{"compound": "cubic indium(III) phosphide", "space_group": "F-43m, no. 216", "system": "Cl at the P position, net charge +2 e", "method": "r2SCAN meta-GGA", "on-site IFC of Cl (isotropic) [eV/Å²]": 1.9}
{"compound": "gas-phase dissociative ionization e⁻ + GePhCl3 → GePhCl2⁺ + Cl + 2 e⁻", "method": "B2GP-PLYP-D3(BJ)//ωB97X-D3(BJ)", "remark": "not checked against measurements", "0 K thermochemical threshold energy [eV]": 11.11}
{"compound": "SiBr2(CH3)2* → SiBr(CH3)2* + Br* on W(110)", "method": "rev-vdW-DF2", "remark": "not checked against measurements", "energy of reaction with all species adsorbed separately [eV]": 0.09}
{"compound": "bare Cu(111) surface", "system": "isopropoxodimethylaluminium adsorbed on a full inhibitor layer of butanethiol (bound by BuSH → C4H9S* + ½ H2; 6.1 per nm²), less one molecule per cell,, 1.48 nm² supercell", "method": "transition-state theory on optB88-vdW//r2SCAN+rVV10", "remark": "not checked against measurements; the inhibitors move aside, over an unknown barrier; with estimated vibrations", "molecular desorption activation energy from the local Arrhenius slope at 250 °C [eV]": 0.94, "base-10 logarithm of the rate constant for desorption of the intact molecule in s⁻¹ at 150 °C": 7.6, "base-10 logarithm of the rate constant for desorption of the intact molecule in s⁻¹ at 250 °C": 9.7, "base-10 logarithm of the rate constant for desorption of the intact molecule in s⁻¹ at 350 °C": 11.2}